Simulation summary

| crystal | symmetry | method | calculated band gap [eV] |
|---|---|---|---|
| tantalum vanadium carbide TaVC2 | Pmmn, orthorhombic | PBEsol+DMFT | 0.00 |